PBEsol at r2SCAN's lattice predicts that a defect pair of antisite Si on the C sublattice and a substitutional Sc impurity at the Si site in 4H-silicon carbide (4H polytype, charge +4, Cs symmetry) (remark: further local modes may be missing) has an interatomic distance d_Si–C from the defect Si, averaged over 3 adjacent C atoms of 1.857 Å.